{"compound": "Ga5AlIn2P6Sb2", "space_group": "Pm", "method": "HSE", "remark": "doubtful: it includes the strain energy of another functional's geometry", "energy of mixing ΔE_mix (reference states: InAl3P3Sb and InGa3P3Sb, both in space group R3m) [meV atom⁻¹]": 12.82}